Calculated properties

Calculations on rhombohedral InAlF6(01-12) [No. 148] with band alignment in G0W0 (on r²SCAN's bands) (remark: about 0.5 eV less on a face of like energy) yield a depth of the G0W0 quasiparticle conduction band edge below the vacuum level of 3.79 eV.
Calculations on the (10-2) surface of Cs3BS3 [P21/c] with G0W0@r²SCAN, with the vacuum from r²SCAN yield a depth of the G0W0 quasiparticle conduction band edge below the vacuum level of 0.27 eV and an ionisation energy of the most stable surface (G₀W₀) of 4.87 eV.